DFT results

At the DFT (LDA) level, the (010) surface of FePdNi (Imm2) (8.8 Å film) (remark: doubtful: it includes the strain energy of another functional's geometry) shows a surface energy σ of 2.71 J m-2.

At the r2SCAN+D3(BJ) level, the (010) face of YIn2GaN4 (Cm) (film 5.4 angstroms in thickness) shows a surface energy σ of 1.55 J m-2.

At the PET-OMat-S (machine-learned potential) level, the (010) face of Ti3MoN2 (Imm2) (film 6.2 angstroms in thickness) shows a surface energy σ of 1.79 J m-2.

At the DFT-PBEsol level, the (11-20) face of Cu2InScO4 (P-3m1) (film 6.5 angstroms in thickness) shows a surface energy σ of 0.96 J m-2.

At the PET-MAD-S 1.6 (machine-learned potential) level, the (110) face of rutile titanium dioxide (film 9.7 angstroms in thickness) shows a surface energy σ of 0.99 J m-2. Experiment gives TiO2 (rutile, P42/mnm) a mean surface energy of 2.2 J/m² (surface enthalpy).

At the PET-MAD-S 1.6+D3(BJ) (machine-learned potential) level, the (100) face of InGaAlSb3 (Imm2) (film 6.7 angstroms in thickness) shows a surface energy σ of 0.69 J m-2.

According to DFT-PBEsol, the (010) face of YSc2In2N5 (Immm) (film 9.3 angstroms in thickness) has a surface energy σ of 1.01 J m-2.

At the DFT-PBEsol level, the (11-20) face of cadmium germanium nitride (P3m1) (film 8.2 angstroms in thickness) shows a surface energy σ of 0.68 J m-2.

At the PBE+rVV10L level, the (110) face of L21 Ni2MgSn (film 8.6 angstroms in thickness) (remark: doubtful: it includes the strain energy of another functional's geometry) shows a surface energy σ of 1.21 J m-2.

According to MACE-MPA-0 (machine-learned potential), the (11-20) face of ScZnAlO4 (R3m) (film 8.1 angstroms in thickness) has a surface energy σ of 0.41 J m-2.

At the RPBE+D3 level, the (110) face of CuAl (P4/mmm) (film 6.2 angstroms in thickness) (remark: doubtful: it includes the strain energy of another functional's geometry) shows a surface energy σ of 1.63 J m-2.

According to PBEsol+D3, the (110) surface of zinc-blende GaN (F-43m) (6.4 Å film) (remark: doubtful: it includes the strain energy of another functional's geometry) has a surface energy σ of 2.25 J m-2.

At the r2SCAN+rVV10 level, the (110) face of Ru2PtNi2Al5 (P4/mmm) (film 4.3 angstroms in thickness) (remark: doubtful: it includes the strain energy of another functional's geometry) shows a surface energy σ of 2.20 J m-2.

According to MACE-MPA-0 (machine-learned potential), the (100) surface of CaMgH4 (P21/m) (11.5 Å film) has a surface energy σ of 0.85 J m-2.

At the PET-MAD-S 1.6 (machine-learned potential) level, the (010) surface of MgCd3O4 (Cm) (7.1 Å film) shows a surface energy σ of 1.00 J m-2.

At the DFT-PBE level, the (10-10) face of hexagonal iron germanide (P6/mmm) (film 10.0 angstroms in thickness) shows a surface energy σ of 1.44 J m-2.